r²SCAN+rVV10 gives Te2 Th1 (Pnma) an elastic shear modulus of 25 GPa and a Young's modulus (Y) of 68 GPa. r²SCAN predicts that Pd1 Zn1 Zr1 (P6$_{3}$/mmc) has an elastic shear modulus of 47 GPa and a Young's modulus (Y) of 127 GPa. r²SCAN+rVV10 gives K3 Na1 O6 Sn4 (R3) an elastic shear modulus of 21 GPa and a Young's modulus (Y) of 51 GPa. r²SCAN gives marcasite FeTe$_{2}$ an elastic shear modulus of 80 GPa and a Young's modulus (Y) of 188 GPa. r²SCAN+rVV10 gives PbSnTe2 (P21/m) an elastic shear modulus of 13 GPa and a Young's modulus (Y) of 34 GPa. r²SCAN gives Cd8 Hf6 Mn7 (P$\bar{1}$) an elastic shear modulus of 43 GPa and a Young's modulus (Y) of 109 GPa. r²SCAN predicts that C2 O4 Ti9 (P$\bar{3}$c1) has an elastic shear modulus of 124 GPa and a Young's modulus (Y) of 312 GPa. r²SCAN predicts that Ag2 O7 W2 (Fd$\bar{3}$m) has an elastic shear modulus of 109 GPa and a Young's modulus (Y) of 273 GPa.